{"compound": "near-interfacial V_O defect containing 2 added H atoms, a-Al2O3 on a-In3GaZn2O8", "system": "a-Al2O3 side of interface 1, d = 5.2 Å", "method": "DFT-HSE06", "remark": "one site in one model; a nearby site is lower; a lower state of another sort isn't counted; a lower structure may be missing; not checked against measurements", "binding energy (positive if bound) relative to 2 separate atoms of interstitial H 5.8 Å into the amorphous Al2O3, Fermi level at the CBM of amorphous In3GaZn2O8 [eV]": 0.08}